Relaxed structures from a DFT study of Zr on In's site next to a vacancy of In in In2O3 (Ia-3); on the In site with 6 O at a mean 2.18 Å and the In site with 6 O at a mean 2.19 Å

They can include metastable forms, forms that only their symmetry keeps from distorting, and reference structures, such as a clean host or a free molecule. Many lattices were held, and may come from another functional. Learned potentials proposed many of the starting structures, and made any amorphous part.

A supercell with the defect (62 In, 96 O and 1 Zr atoms, charge -1, net moment 1 μB), relaxed in HSE06:
159
Lattice="0 -10.157 -10.157 0 -10.157 10.157 -10.157 0 10.157" pbc="T T T"
In -2.22 -10.031 -7.554
In -0.005 -7.618 -7.281
O -0.984 -11.567 -6.438
O -1.409 -8.808 -5.931
In -2.53 -12.345 -5.083
O -1.419 -13.892 -4.11
O -3.686 -8.813 -4.095
O -4.1 -11.582 -3.732
O -1.336 -11.13 -3.655
O -0.966 -6.493 -3.715
In -2.178 -15.242 -2.526
In -2.88 -10.155 -2.54
In -2.195 -5.09 -2.543
In -0.003 -17.816 -2.173
In -5.067 -12.683 -2.177
O -6.368 -11.034 -1.461
O -3.726 -14.259 -1.424
O -1.341 -9.178 -1.424
O -0.96 -13.789 -1.34
O -4.094 -8.722 -1.336
O -0.992 -3.655 -1.332
O -1.415 -16.524 -0.953
O -3.634 -11.493 -0.97
O -1.418 -6.41 -0.954
In -5.068 -15.239 0
In -2.531 -13.047 0
In 0 -10.157 -0.003
In -5.053 -10.144 0.015
In -2.533 -7.955 0.007
In -5.092 -5.091 0.001
In -0.001 -5.069 0.012
In -2.588 -2.934 -0.043
In -7.633 -12.349 0.061
O -3.668 -16.596 0.951
O -1.421 -11.5 0.968
O -6.489 -8.811 0.988
O -3.643 -6.409 0.978
O -1.595 -1.402 1.119
O -4.09 -13.83 1.348
O -5.97 -11.571 1.325
O -0.971 -8.744 1.34
O -4.124 -3.669 1.339
O -1.335 -14.267 1.428
O -3.722 -9.167 1.433
O -6.413 -6.052 1.423
O -1.349 -4.027 1.442
O -1.167 -18.748 1.491
O -8.691 -11.304 1.571
In 0 -12.702 2.189
In -5.078 -7.615 2.207
In -2.879 -15.267 2.524
In -7.278 -10.169 2.543
In -2.194 -10.162 2.537
In -2.883 -5.065 2.548
In -5.064 -12.702 2.881
In -0.007 -7.624 2.882
In -5.075 -2.53 2.881
O -1.344 -6.044 3.647
O -4.11 -16.676 3.731
O -1.35 -16.193 3.684
O -6.416 -14.28 3.654
O -0.973 -11.587 3.726
O -3.723 -11.132 3.66
O -8.813 -9.174 3.674
O -6.05 -8.739 3.738
O -4.108 -6.488 3.741
O -6.419 -4.108 3.66
O -3.733 -0.954 3.672
O -9.175 -13.843 3.765
O -3.654 -13.905 4.109
O -6.471 -11.517 4.122
O -1.431 -8.811 4.102
O -8.737 -6.417 4.105
O -3.662 -3.723 4.106
In -2.544 -17.421 5.098
In -5.079 -15.256 5.069
In -10.152 -15.248 5.093
In -7.605 -13.049 5.077
In -2.539 -12.362 5.08
In -10.139 -10.158 5.087
In -5.076 -10.156 5.078
In -0.016 -10.162 5.058
In -7.618 -7.957 5.079
In -2.536 -7.268 5.092
In -10.155 -5.08 5.074
In -5.08 -5.071 5.09
In -7.62 -2.877 5.073
In -5.085 -0.009 5.081
O -8.728 -11.506 6.045
O -3.677 -8.804 6.027
O -6.502 -16.618 6.05
O -1.422 -13.904 6.055
O -6.503 -6.412 6.054
O -6.043 -13.839 6.419
O -4.101 -11.575 6.424
O -9.177 -8.732 6.436
O -0.954 -6.501 6.417
O -6.05 -3.64 6.43
O -6.453 -19.42 6.515
O -3.74 -16.214 6.501
O -8.804 -14.265 6.509
O -1.331 -11.158 6.489
O -6.428 -9.186 6.496
O -3.732 -6.041 6.506
O -8.811 -4.105 6.477
In -5.096 -17.795 7.279
In -10.153 -12.697 7.271
In 0 -12.712 7.277
In -5.085 -7.616 7.278
In -7.277 -15.254 7.621
In -7.96 -10.152 7.617
In -2.869 -10.135 7.613
In -7.272 -5.045 7.632
In -5.085 -12.695 7.948
In -10.149 -7.612 7.968
O -1.443 -9.031 8.59
O -8.912 -1.612 8.641
O -8.818 -16.203 8.739
O -3.756 -14.292 8.715
O -6.428 -11.142 8.726
O -8.817 -6.033 8.733
O -6.038 -16.654 8.811
O -9.184 -11.57 8.808
O -4.177 -8.753 8.815
O -6.063 -6.475 8.809
O -8.494 -18.926 8.944
O -6.501 -13.895 9.181
O -3.651 -11.516 9.178
O -8.739 -8.808 9.187
O -6.473 -3.697 9.209
In -5.093 -10.162 10.147
In -2.494 -7.999 10.137
In -7.617 -17.454 10.151
In -10.149 -15.242 10.157
In -7.621 -12.359 10.15
In -7.623 -7.266 10.156
O -8.729 -13.895 11.127
O -6.54 -8.821 11.126
O -8.73 -3.811 11.131
O -9.159 -16.664 11.494
O -6.059 -11.592 11.493
O -9.203 -6.52 11.499
O -8.818 -11.136 11.57
O -3.811 -9.219 11.579
O -6.425 -6.06 11.577
In -5.081 -7.634 12.332
In -10.076 -2.521 12.389
In -7.957 -15.241 12.693
In -7.278 -10.159 12.686
In -7.96 -5.103 12.703
O -8.825 -9.194 13.788
O -9.182 -13.809 13.887
O -6.06 -8.741 13.9
O -6.498 -11.506 14.251
O -8.737 -6.438 14.268
In -7.633 -7.99 15.23
O -8.707 -11.444 16.173
O -9.183 -8.782 16.553
Zr -7.991 -10.196 17.844
